Calculated properties

Ta$_{3}$Ti$_{2}$W (#2) | r2SCAN | energy of formation: 0.0 eV/atom